ωB97X-D3(BJ) predicts that gaseous SeH(OEt)⁺ (doublet, cation of: ethoxohydridoselenium) (remark: the ion is at best metastable) has a Se-H distance (center to ligand) of 1.476 Å, a Se-O distance of 1.707 Å and a H-Se-O angle of 92 degrees. PBE0-D3(BJ) predicts that gaseous SeH(hmds) (hmds: bis(trimethylsilyl)amido) has a Se-H distance (centre to ligand) of 1.476 Å, a Se-N distance (centre to ligand) of 1.861 Å, an intrinsic atomic orbital charge on the central Se of 0.17 e and a Bader charge on the central Se of 0.44 e. ωB97X-D3(BJ) gives gaseous SeH(SH)⁺ (doublet, cation of: hydrido(sulfanyl)selenium) a Se-H distance (center to ligand) of 1.474 Å, a Se-S distance of 2.114 Å and a H-Se-S angle of 92 degrees. PBE0-D3(BJ) gives gaseous SeHEt a Se-H distance (centre to ligand) of 1.467 Å, a Se-C distance (centre to ligand) of 1.957 Å, an intrinsic atomic orbital charge on the central Se of -0.04 e and a Bader charge on the central Se of 0.15 e. PBE0-D3(BJ) predicts that gaseous SeHBr has a Se-H distance (centre to ligand) of 1.469 Å, a Se-Br distance (centre to ligand) of 2.310 Å, an intrinsic atomic orbital charge on the central Se of 0.04 e and a Bader charge on the central Se of 0.28 e. ωB97X-D3(BJ) predicts that gaseous SeH (name: selenium monohydride) has a Se-H distance of 1.467 Å. ωB97X-D3(BJ) predicts that gaseous SeH(SiH3)⁻ (doublet, anion of: hydrido(silyl)selenium) (remark: the ion is at best metastable) has a Se-H distance (center to ligand) of 1.463 Å, a Se-Si distance of 2.688 Å and a H-Se-Si angle of 93 degrees. PBE0-D3(BJ) predicts that gaseous SeH(OMe) has a Se-H distance (centre to ligand) of 1.477 Å, a Se-O distance (centre to ligand) of 1.793 Å, an intrinsic atomic orbital charge on the central Se of 0.27 e and a Bader charge on the central Se of 0.59 e. ωB97X-D3(BJ) gives gaseous SeH(NH2) (name: amidohydridoselenium) a Se-H distance (center to ligand) of 1.476 Å, a Se-N distance of 1.840 Å and a H-Se-N angle of 101 degrees. PBE0-D3(BJ) predicts that gaseous SeH(vinyl) has a Se-H distance (centre to ligand) of 1.466 Å, a Se-C distance (centre to ligand) of 1.889 Å, an intrinsic atomic orbital charge on the central Se of 0.06 e and a Bader charge on the central Se of 0.26 e. PBE0-D3(BJ) predicts that gaseous SeH(NHMe) has a Se-H distance (centre to ligand) of 1.484 Å, a Se-N distance (centre to ligand) of 1.837 Å, an intrinsic atomic orbital charge on the central Se of 0.15 e and a Bader charge on the central Se of 0.45 e. ωB97X-D3(BJ) gives gaseous SeH(OtBu)⁺ (doublet, cation of: (tert-butoxo)hydridoselenium) (remark: the ion is at best metastable) a Se-H distance (center to ligand) of 1.479 Å, a Se-O distance of 1.701 Å and a H-Se-O angle of 92 degrees.